Simulation summary

| Crystal | System | Method | Theoretical band gap Eg [eV] |
|---|---|---|---|
| Sb2STe2 | sheet | GLLB-SC | 1.46 |